Simulation summary

## the aqueous cleavage of the Ga-O bond of Ga(OH)2(H2O)-OSi(OH)3 (a cluster model of a silicate of Ga) by F⁻, 3 further explicit waters, etchant at 1 mol/L, a path on which the metal first binds the new group
ωB97M-V/C-PCM//B3LYP-D4 results
remark: this method missed its lab check; includes the metal's uptake of water; the metal may hold too few waters; forms with a further bridge, which can be much lower, were left out
ΔG of the product complex vs. separated reactants (25 °C): -33.8 kJ/mol